First-principles data

Mo1 S1 Se3 V1 in P3m1, #156, lattice parameters set to TaMoSSe₃ values by r2SCAN+rVV10 => net moment 0.17 μB/atom
CaZn3Bi2N6 in P1 by DFT-r2SCAN => calculated band gap 0.00 eV
Ag1 Br3 I1 Na3 in Cm, #8 by DFT-HSE06 => calculated band gap 4.11 eV
La1 Se6 Tl3 Y2 in C2/m, #12 by DFT-PBEsol => hole mass (harmonic mean over directions) 0.259 m_e, shear modulus (Hill average) 23.85 GPa, Young's modulus (Hill average) 60.41 GPa, highest zone-centre vibration of the computed cell 182.9 cm⁻¹, energy of mixing from LaTlSe2 and YTlSe2 in the R-3m structure 3.927 meV/atom, Poisson's ratio (Hill average) 0.266
MgAgGaSe2S in P1 by r2SCAN+D3(BJ) => volume 23.8 Å³/atom
KHg2AlS4 in I222, at 1 GPa by DFT-HSE06 => calculated band gap 2.56 eV
Cu1 Ni1 Pd1 Sn2 in P3m1, #156 by HISS => calculated band gap 0.00 eV
Ga1 In1 Ti2 Zn2 in P6̄m2, #187 by DFT-PBEsol => bulk modulus 114 GPa
Ag1 Ba1 Ca1 Ir1 N1 in Imma, #74, under biaxial strain of -1% in the (001) plane by PET-OMat-S (machine-learned potential) => volume 22.9 Å³/atom
Hf3 S8 Sn1 in P2, #3 by SOGGA11 => hole mass (harmonic mean over directions) 0.504 m_e
AlB2P3 in P3m1 by SOGGA => volume 14.0 Å³/atom
MgCdZn2Se2S2 in C2 by DFT-HSE06 (remark: without LO-TO splitting) => top optical phonon 350 cm-1